{"compound": "rock-salt barium sulfide", "method": "r²SCAN+rVV10", "volumetric mass density [g/cc]": 4.31, "energy relative to competing phases [meV atom⁻¹]": -327, "cohesive energy [eV/atom]": 5.10, "experiment": "density = 4.25 g/cm³ (given as specific gravity), cohesive energy = 218 kcal/mol"}
{"compound": "tetragonal Be1 Cu2 Ge1 Te4 (102) surface", "space_group": "I-42m", "method": "r²SCAN+rVV10", "surface energy [J m⁻²]": 0.55}
{"compound": "rhombohedral ordered Hf0.75Zr2.25O (11-26) surface", "space_group": "R32", "method": "r²SCAN", "surface energy [J m⁻²]": 1.84}
{"compound": "monoclinic Fe2 Ga3 Mn4", "space_group": "C2/m", "method": "r²SCAN", "formation energy from the elements [eV/atom]": -0.14}
{"compound": "Ca3Pt4Cd8", "space_group": "Fm-3m", "method": "r²SCAN", "bulk modulus B [GPa]": 87}
{"compound": "tetragonal Be1 Hg3 S4", "space_group": "I-42m", "method": "the study of doping limits (r²SCAN, against HSE06's band edges)", "n-type doping limit below the conduction band minimum [eV]": -0.31, "p-type doping limit above the VBM [eV]": 0.17, "lower of the n-type and p-type doping limits [eV]": -0.31}
{"compound": "antiperovskite Lu3InN", "space_group": "Pm-3m", "method": "r²SCAN", "volumetric mass density [g/cc]": 10.75, "energy relative to competing phases [meV atom⁻¹]": -67, "cohesive energy [eV/atom]": 5.18, "DOS at the Fermi level [per eV per atom]": 0.37}
{"compound": "tetragonal Ir1 Ni4", "space_group": "I4/m", "method": "r²SCAN", "volumetric mass density [g/cc]": 12.43, "energy relative to competing phases [meV atom⁻¹]": 13, "cohesive energy [eV/atom]": 5.14, "DOS at the Fermi level [per eV per atom]": 1.25}
{"compound": "MnCo2Al4", "space_group": "R-3m", "system": "(01-12) surface", "method": "r²SCAN", "E_vac − E_F [eV]": 4.15}
{"compound": "anti-ThCr2Si2-type Gd2BiO2", "method": "r²SCAN", "formation energy from the elements [eV/atom]": -2.88}
{"compound": "monoclinic Cu1 Nd1 S2 (11-1) surface", "space_group": "P2_1/c", "method": "r²SCAN+rVV10", "surface energy [J m⁻²]": 0.72}
{"compound": "hexagonal Ni3 Np2 Si1", "space_group": "P6_3/mmc", "method": "r²SCAN", "largest site-resolved magnetic moment [Bohr magnetons]": 3.27, "magnetic polarization J [T]": 0.00, "modulus of the electron spin polarization P(E_F) [%]": 0.00, "E(lowest non-FM order) − E(FM) [meV per magnetic atom]": -49}
{"compound": "trigonal S4 Te2 Zr3", "space_group": "P-3m1", "method": "r²SCAN+rVV10", "volumetric mass density [g/cc]": 4.81, "energy relative to competing phases [meV atom⁻¹]": 29, "cohesive energy [eV/atom]": 5.44, "DOS at the Fermi level [per eV per atom]": 0.20}
{"compound": "monoclinic Ag1 Au1 S1", "space_group": "P2_1/m", "method": "r²SCAN", "volumetric mass density [g/cc]": 8.16, "energy relative to competing phases [meV atom⁻¹]": 53, "cohesive energy [eV/atom]": 3.16, "experiment": "Ag1 Au1 S1 (petrovskaite): density = 9.44 g/cm³ (X-ray density)"}
{"compound": "monoclinic Br4 O1 Rb1 W1", "space_group": "C2/m", "method": "r²SCAN+rVV10", "formation energy from the elements [eV/atom]": -1.35}
{"compound": "CrB-type calcium monosilicide (010) surface", "method": "RPBE", "E_ad of H using RPBE [eV]": 0.01, "DFT-RPBE NH2 adsorption energy [eV]": -0.72, "relative adsorption energy E_ad(H) − E_ad(NH2) at the RPBE level [eV]": 0.73}
{"compound": "triclinic Ca4 O11 Ti4", "space_group": "P1", "method": "r²SCAN+rVV10", "volumetric mass density [g/cc]": 3.92, "energy relative to competing phases [meV atom⁻¹]": 59, "cohesive energy [eV/atom]": 6.51, "DOS at the Fermi level [per eV per atom]": 0.23}
{"compound": "Y2Cr2O7 pyrochlore", "method": "HSE06, on the structure from r²SCAN+U, of the electrons alone, at long wavelengths", "birefringence magnitude": 0.004, "refractive index": 2.433}
{"compound": "cubic Pb1 Pt1 Te1", "space_group": "P2_13", "method": "r²SCAN", "bulk modulus B [GPa]": 91}
{"compound": "rhombohedral Al2 C3 V5", "space_group": "R-3m", "method": "r²SCAN", "V/N [Å³ per atom]": 11.3}
{"compound": "triclinic Co3 Ni9 P4", "space_group": "P1", "method": "r²SCAN", "modulus of rigidity (G) [GPa]": 66, "Young's modulus of elasticity [GPa]": 178}
{"compound": "K2Zn2Se3", "space_group": "C2/c", "method": "G0W0 with spin-orbit coupling", "calculated VBM–CBM gap [eV]": 3.11}
{"compound": "layered perovskite NaLaTiO4", "method": "r²SCAN", "formation energy from the elements [eV/atom]": -3.24}
{"compound": "monoclinic C2 Co1 Nd1 (010) surface", "space_group": "Cc", "method": "r²SCAN", "remark": "on (010), with the saddle 0.41 eV below the gas", "NH3 dissociation barrier starting from the gas-phase molecule at the r2SCAN level [eV]": 0.00}
{"compound": "trigonal Mo4 Nb2 W3", "space_group": "P-3m1", "method": "r²SCAN", "magnetic moment per atom [μB/atom]": 0.00}
{"compound": "Mg2Si2As3P", "space_group": "C2", "system": "(11-1) surface", "method": "r²SCAN", "surface energy [J m⁻²]": 0.77}
{"compound": "triclinic Li1 Mo1 O2", "space_group": "P-1", "method": "r²SCAN", "formation energy from the elements [eV/atom]": -2.11}
{"compound": "monoclinic B4 Co3 Fe1 (012) surface", "space_group": "Pm", "method": "RPBE", "remark": "on the FeCoB2 side of (012), next to Fe", "activation barrier E_a for H2(ads) dissociation calculated with the RPBE functional [eV]": 0.17, "RPBE transition-state energy for H2 dissociation [eV]": -0.01}
{"compound": "orthorhombic Co1 Cu2 O6 Te1", "space_group": "I2_12_12_1", "method": "r²SCAN+U", "formation energy from the elements [eV/atom]": -1.08}
{"compound": "monoclinic Cs3 In1 O3", "space_group": "P2_1/c", "method": "r²SCAN", "V/N [Å³ per atom]": 25.3}
{"compound": "orthorhombic Al5 Co6 Ge1", "space_group": "Cmmm", "method": "r²SCAN", "current spin polarization P (majority minus minority) [%]": 0.00, "ħω_p (minimum over directions) [eV]": 3.05, "largest principal plasma frequency [eV]": 5.08, "ρλ figure of merit [10⁻¹⁶ Ω m²]": 15.9, "resistivity times electron mean free path along the axis where the product is smallest [10⁻¹⁶ Ω m²]": 11.8, "worst-axis ρλ product [10⁻¹⁶ Ω m²]": 39.1}
{"compound": "HfGe2", "space_group": "Cmcm", "method": "r²SCAN", "formation energy from the elements [eV/atom]": -0.48}